DFT results

When ZrTiAl (P63/mmc) is calculated with r²SCAN, the volume per atom is 18.9 Å³ per atom.
We ran r²SCAN on sodium aluminum dioxide (Pna2₁) and found that its volume per atom is 12.3 Å³ per atom.